Calculated properties

Ba(OH)I [Pnma] by an optimally tuned hybrid (PBE-based, with a spin-orbit correction) -> calculated excess of the least direct gap over the band gap, by the optimally tuned hybrid 0.00 eV
Cu3PS4 [I-42m] by an optimally tuned hybrid (PBE-based, with a spin-orbit correction) -> calculated excess of the least direct gap over the band gap, by the optimally tuned hybrid 0.00 eV
Li3InO3 [R-3] by an optimally tuned hybrid (PBE-based, with a spin-orbit correction) -> calculated excess of the least direct gap over the band gap, by the optimally tuned hybrid 0.18 eV
LiBiMgCl6 [R3] by an optimally tuned hybrid (PBE-based, with a spin-orbit correction) -> calculated excess of the least direct gap over the band gap, by the optimally tuned hybrid 0.06 eV
ilmenite-type TlSbO3 by an optimally tuned hybrid (PBE-based, with a spin-orbit correction) -> calculated excess of the least direct gap over the band gap, by the optimally tuned hybrid 0.30 eV
NaBa3TaO6 [R-3c] by an optimally tuned hybrid (PBE-based, with a spin-orbit correction) -> calculated excess of the least direct gap over the band gap, by the optimally tuned hybrid 0.00 eV
K2NaInO3 [Cmme] by an optimally tuned hybrid (PBE-based, with a spin-orbit correction) -> calculated excess of the least direct gap over the band gap, by the optimally tuned hybrid 0.00 eV
CaYAlO4 [I4mm] by an optimally tuned hybrid (PBE-based, with a spin-orbit correction) -> calculated excess of the least direct gap over the band gap, by the optimally tuned hybrid 0.59 eV